Simulation summary

complex of one oxygen vacancy and 2 fluorine atoms near the interface of orthorhombic-phase Hf₀.₅Zr₀.₅O₂(100) on amorphous SiO₂, in the amorphous SiO₂, 5.7 Å away from interface 1 | r2SCAN (remark: one site in one model; not checked against measurements) | total binding energy with respect to 2 isolated F atoms (positive = stable), with the charge state held at 0 11.87 eV | binding energy (positive if bound) relative to 2 free F atoms (Fermi level at the CBM of orthorhombic Hf0.5Zr0.5O2) 11.87 eV
α-cristobalite SiO2(101) with 4.9 single silanols per nm², band of the O-H stretch of weakly hydrogen-bonded OH bonded to Si (the lower in wavenumber of 2 such; 4 modes per cell) at the reacting site before the step O-H* + HfCp2Cl2 → O-Hf(C5H5)2Cl* + HCl, 1.6 nm² cell | r2SCAN+rVV10 (remark: such values missed their lab check in r2SCAN+rVV10; rough for a hydrogen-bonded group) | anharmonic vibrational frequency in the Morse approximation 3498 cm^-1
β-ZrF4(-111), reaction Zr* + 4 F* + 2 Ga(NMe2)3(g) → Zr vacancy + ZrF2(NMe2)2(g) + 2 GaF(NMe2)2(g) at a top Zr atom (originally bonded to 6 F), 1.80 nm² cell | ωB97M-V//r2SCAN+rVV10 (remark: r2SCAN+rVV10 missed its lab check on which materials etch) | overall reaction energy per atom removed 3.69 eV
surface step Al(CH₃)₃(ads) → Al(CH₃)₂(ads) + CH₃(ads) on Al/Co-terminated CoAl(110) with a preadsorbed PF₃ coverage of 3.3 nm⁻², periodic surface cell of 0.91 square nanometres | harmonic transition-state theory on optB88-vdW//rev-vdW-DF2 (remark: the same calculation in rev-vdW-DF2 missed its lab check on clean surfaces' barriers; no saddle, as the path falls straight to the products; DFT didn't follow the whole path) | base-10 logarithm of the reaction probability per incident gas molecule at 300 °C, if not blocked by the layer -1.8
aqueous oxidation of the Si-Ge bond of SiH2-Ge on an edge of a ten-atom cage cut from silicon and capped with H, as on a (100) face, with Si elsewhere (a cluster model of SiGe) by peracetic acid, 3 additional explicit water molecules, 1 M etchant, single-step oxidation | B3LYP-D4/C-PCM (remark: this method missed its lab check; a structure keeps a stray imaginary mode; ωB97M-V's barriers for Ge and SiGe are far above those from measured etch rates) | ΔG at 25 °C from the lower to the upper of the two points defining the ωB97M-V barrier 108.1 kJ mol⁻¹
diamond cubic elemental silicon, substitutional antimony atom complexed with a substitutional tellurium atom, μ_tot(q = +1) = 0 μB, μ_tot(q = 0) = 1 μB | r2SCAN + one-dimensional multiphonon theory with HSE06 coupling (remark: it has rearranged away from the named sites; depends on the cell's size; from an extrapolated curve; near or past the s-wave limit, so it only shows fast capture; such values missed their lab check badly, and real capture can be far faster) | electron capture cross-section σn at 300 K via direct multiphonon emission, defect charge q = +1 before capture 3e-13 cm²
w-aluminium nitride, scandium on the aluminum site complexed with silicon on the aluminum site, charge +1, C1 symmetry, atom: the defect's Si, with 4 N as neighbours | HSE06 at r2SCAN's lattice | largest wavenumber from the one-atom partial Hessian (rest of the lattice frozen) 578 cm^-1
a-GaZnO (Ga:Zn = 2:1), Ga atom (bonded to 4 O; 3.66 Å from the defect) at an O vacancy (charge 0; the missing O was bonded to 2 Ga and 2 Zn; nearest metals Zn at 2.1 Å, Ga at 2.2 Å, Ga at 2.2 Å, Zn at 2.3 Å and Ga at 3.5 Å) | HSE06 on r2SCAN geometries (remark: such values missed their lab check; a learned potential made the glass) | ⁷¹Ga quadrupole coupling C_Q (eQV_zz/h) -15.3 MHz
amorphous indium gallium zinc oxide with an atomic ratio of In:Ga:Zn = 2:1:3, O atom (bonded to 2 In and 2 Zn; 2.60 Å from the defect) at interstitial H (charge -1; as a hydroxyl; nearest metals In at 2.3 Å, In at 2.5 Å, Zn at 2.5 Å, Zn at 2.6 Å and Zn at 2.7 Å) | r2SCAN (remark: such values missed their lab check; a learned potential made the glass; metals trap two of the electrons, and in HSE06 such forms are almost never as stable as charge +1) | ¹⁷O quadrupolar coupling constant C_Q -1.75 MHz | quadrupole asymmetry parameter η 0.15
germanium (Ge) in Fd3̄m, Se_Ge at the 90° Shockley partial, Burgers vector 1/6⟨112⟩, line along ⟨110⟩, glide plane (111), core structure: glide set, with the double-period reconstruction, one defect per 16.1 Å of line | dielectric-dependent r2SCAN hybrid on r2SCAN geometries (remark: the same calculation in r2SCAN missed its lab check in Si; an electronic state is unsure) | segregation energy from the bulk (charge state +1) to the dislocation core (charge state 0), Fermi level at mid-gap, sign chosen so that positive means attraction 1.14 eV
zircon (ZrSiO₄), aluminum on the silicon site complexed with an interstitial hydrogen atom, charge 0, atom: Al with 4 O at 1.70 to 1.80 Å, part of the defect | r2SCAN ΔSCF (remark: such values missed their lab check, which had only other elements) | Al 2p binding energy minus that of aluminum substituting for silicon in charge state -1 0.79 eV | Al 2p initial-state CLS vs. Al_Si (q = -1) 0.74 eV | final-state contribution to the Al 2p core-level shift relative to Al on the Si site in charge state -1 0.05 eV
bare tetragonal SrTiO3(001), SrO-ended, ordered monolayer of C6H6O (R-OH → RO* + H*, R = phenyl, H* on a surface anion), packing density 2.2 molecules/nm², 2 per supercell | rev-vdW-DF2 (remark: this kind of calculation missed its lab check) | SAM thickness (uncoated surface's top atom to molecules' top atom, H atoms excluded) 3.8 angstrom
clean (111) surface of platinum, surface Pt atom (bonded to 9 Pt, and to Cl of the adsorbate; level with the adsorbate-free surface's top heavy atom; one of 4 alike) beside the adsorbed product of the step BCl3 → BCl2* + Cl*, adsorbed at a surface density of 0.94 × 10¹⁴ per cm² | RPBE ΔSCF on r2SCAN+rVV10 geometries (remark: its lab check passed, but had no case like this; the program warned about the relaxation's electronic state; the product may have lower forms) | Pt 4f7/2 core-level binding energy relative to EF (calibrated against one experimental peak) 70.98 eV | platinum 4f7/2 core-electron binding energy shift (ΔCEBE) from the same level in the substrate -0.08 eV
4H-carborundum in P6₃mc, iron on the silicon site, at a hexagonal (h) Si lattice site, total spin moment 3 μB in the +1 charge state and 4 μB in the 0 charge state | HSE06 (remark: the spin is unsure) | configuration coordinate displacement ΔQ for the +1/0 transition 0.70 amu^½ Å | peak atomic displacement for the +1/0 charge-state pair 0.06 angstrom
clean NiO(100), reaction Ni(tfac)* + Htfac(g) → Ni(tfac)2* + H* (on O) (tfac = trifluoroacetylacetonate) at a top Ni atom (originally bonded to 5 O), in-plane supercell area: 1.38 nm2 | rev-vdW-DF2//r2SCAN+rVV10 (remark: not checked against measurements; crowded by its periodic images) | ΔE_rxn for the ligand-uptake step -1.40 eV
a-InZnO (In:Zn = 5:1), In atom (bonded to 5 O; to 6 O without the defect; 2.49 Å from the defect) at an O vacancy (charge 0; the missing O was bonded to 4 In; nearest metals In at 1.9 Å, In at 2.3 Å, In at 2.5 Å, In at 2.7 Å and Zn at 3.1 Å) | HSE06 on r2SCAN geometries (remark: such values missed their lab check, which had only other elements; a learned potential made the glass; it may ionize in a larger cell) | ¹¹⁵In quadrupolar coupling constant C_Q 340 MHz